Calculated properties

[optB88-vdW] Rb2Ag2HfS4 (rubidium silver hafnium sulfide) (C222, #21), antimony incorporated on the hafnium sublattice (Sb_Hf), 1-in-4 replacement: total magnetic moment per cell = 1 μB, highest spin magnetic moment among all atomic sites = 0.200 μB